Simulation summary

Formula	Space group	Case	Functional	Result
Ga2TeSe2	I4_1md	electron transport	r2SCAN + spin-orbit coupling	maximum PF/τ at 300 K 13 ×10¹⁰ W/(m K² s); maximum PF/τ at 600 K 35 ×10¹⁰ W/(m K² s); maximum PF/τ at 900 K 49 ×10¹⁰ W/(m K² s)
ordered Mg0.5Zn0.5Se	P3m1	electron transport	r2SCAN + spin-orbit coupling	peak thermoelectric power factor per relaxation time at 300 K for a thermopower magnitude of 100 μV/K or more 1.5 ×10¹⁰ W/(m K² s); peak thermoelectric power factor per relaxation time at 600 K for a thermopower magnitude of 100 μV/K or more 4.2 ×10¹⁰ W/(m K² s)